rev-vdW-DF2 predicts that CH3CH2OH* → CH2CH2OH* + H* on Ru(0001) with 1.9 nm⁻² of preadsorbed 1,3-cyclohexadiene (1.59 nm² cell, chd: 1,3-cyclohexadiene) (remark: this method missed its lab check on clean surfaces' barriers; the clean surface's cell may differ in width) has an energy of the transition state less that on the clean surface, both relative to the gas of 0.33 eV.

RPBE//rev-vdW-DF2 predicts that the reaction Mo(acac)3* + O* → Mo(CH3C(O)CC(CH3)O)(acac)2* + OH* on Mo(110) precovered with 6.8 O per nm² (1.75 nm² cell, acac: acetylacetonate) (remark: close to its periodic image, so may depend on the cell's size; the clean surface's cell may differ in width) has an energy of the transition state less that on the clean surface, both relative to the gas of 2.82 eV.

rev-vdW-DF2 predicts that Rh(acac)(CO)2* → Rh(acac)(CO)* + CO* on Rh(111) with 15.9 Zn per nm² preadsorbed (1.57 nm² cell, acac: acetylacetonate) (remark: this method missed its lab check on clean surfaces' barriers; it binds differently on the clean surface) has an energy of the transition state less that on the clean surface, both relative to the gas of 2.92 eV.

rev-vdW-DF2 predicts that CH3CH2OH(ads) → CH2CH2OH(ads) + H(ads) on MeCp-covered Ir(111) (1.9 MeCp/nm²) (supercell area of 1.61 nm²) (remark: this method missed its lab check on clean surfaces' barriers; it binds differently on the clean surface; the clean surface's cell may differ in width) has an energy of the transition state less that on the clean surface, both relative to the gas of 0.37 eV.